With PBEsol, we obtain for ReRu₃ (P6₃/mmc) a density of states within about 0.2 eV of the Fermi level of 0.689 states/eV per atom.